First-principles data

At the PBEsol level, AlAsSeZn (space group R3m) shows an enthalpy of formation of -0.55 eV atom⁻¹.

According to LDA, Ga₂SbSe (space group P4/mmm) has an enthalpy of formation of -0.22 eV atom⁻¹.

According to rSCAN, tungsten monosulfide (WS) (space group P6̄m2) (remark: doubtful: it includes the strain energy of another functional's geometry) has an enthalpy of formation of 0.10 eV atom⁻¹.

At the TM level, Cr2MoVN4 (space group P3m1) shows an enthalpy of formation of -0.69 eV atom⁻¹.

At the HSE06 level, As₂HgS₄ (space group C2/m) shows an enthalpy of formation of -0.11 eV atom⁻¹.

At the SG4 level, Ga₆SSb₃Se₂ (space group C2/m) shows an enthalpy of formation of -0.16 eV atom⁻¹.

According to PBEsol, the barium silver oxide BaAgO₂ (space group P4/mmm) has an enthalpy of formation of -1.51 eV atom⁻¹.

At the BLYP level, the scandium indium nitride ScInN₂ (space group I4₁/amd) (remark: doubtful: it includes the strain energy of another functional's geometry) shows an enthalpy of formation of -0.87 eV atom⁻¹.

At the r2SCAN level, Hg5S3SeTe (space group R3m) shows an enthalpy of formation of -0.20 eV atom⁻¹.

In the lab, MgGeO3 (phase not stated) shows a formation enthalpy of -1208.3 kJ/mol (298 K). According to PBEsol, magnesium metagermanate (MgGeO₃) (space group R32) has an enthalpy of formation of -2.21 eV atom⁻¹.

According to r2SCAN, V₄Rh intermetallic (space group I4/m) has an enthalpy of formation of -0.30 eV atom⁻¹.

At the PBEsol level, the magnesium lanthanum oxide MgLa₃O (space group Pm3̄m) shows an enthalpy of formation of -1.26 eV atom⁻¹.

According to BLYP, Pd₂NiSn intermetallic (space group P4/mmm) has an enthalpy of formation of -0.20 eV atom⁻¹.

At the WC level, BaGa2 (space group I41/amd) shows an enthalpy of formation of -0.50 eV atom⁻¹.

According to PBEsol, the cadmium platinum phosphide CdPt₅P (space group P4/mmm) has an enthalpy of formation of -0.37 eV atom⁻¹.

At the BEEF-vdW level, LaSc₂Ni intermetallic (space group P4/mmm) shows an enthalpy of formation of -0.19 eV atom⁻¹.

At the PET-MAD-S 1.6 (machine-learned potential) level, BaThF6 (space group Fm-3m) shows an enthalpy of formation of -4.28 eV atom⁻¹.

At the r2SCAN level, Zr₄PtCu intermetallic (space group Cmmm) shows an enthalpy of formation of -0.46 eV atom⁻¹.

According to LDA, CaPPd₂Si (space group I4mm) (remark: doubtful: it includes the strain energy of another functional's geometry) has an enthalpy of formation of -0.92 eV atom⁻¹.

According to r2SCAN, the chromium zirconium tungsten nitride CrZrWN₃ (space group P3m1) has an enthalpy of formation of -0.72 eV atom⁻¹.

According to r2SCAN, BGa₃P₄ (space group Pmm2) has an enthalpy of formation of -0.39 eV atom⁻¹.

At the HSE06 level, Ag₈Al intermetallic (space group I4/mmm) shows an enthalpy of formation of -0.03 eV atom⁻¹.

At the PET-MAD-S 1.6 (machine-learned potential) level, C₃Pb₂Sn₃ (space group R3m) shows an enthalpy of formation of 0.79 eV atom⁻¹.

According to r2SCAN+rVV10, La2Co2PbSi (space group P4mm) has an enthalpy of formation of -0.43 eV atom⁻¹.

According to MACE-MPA-0 (machine-learned potential), VNbCN (space group P4/nmm) (remark: doubtful: it relaxed to a cell whose proportions differ from the given one's by over 8%) has an enthalpy of formation of -0.71 eV atom⁻¹.

According to HSE06, Ta₅Al intermetallic (space group Cmmm) has an enthalpy of formation of -0.11 eV atom⁻¹.

At the r2SCAN+SOC level, the scandium indium aluminum nitride Sc₃InAl₂N₆ (space group P3m1) shows an enthalpy of formation of -1.46 eV atom⁻¹.

According to LDA, the potassium strontium antimonide KSrSb (space group F4̄3m) has an enthalpy of formation of -0.77 eV atom⁻¹.

At the r2SCAN level, Pb₂Se₆Te (space group C2/m) shows an enthalpy of formation of -0.16 eV atom⁻¹.

At the PBEsol level, the iridium platinum nickel silicide IrPtNi₂Si₂ (space group P4mm) shows an enthalpy of formation of -0.63 eV atom⁻¹.

According to HSE06, delafossite copper gallium oxide (space group R3̄m) has an enthalpy of formation of -1.46 eV atom⁻¹.

According to r2SCAN, the gold silicide Au₇Si (space group Fm3̄m) has an enthalpy of formation of 0.12 eV atom⁻¹.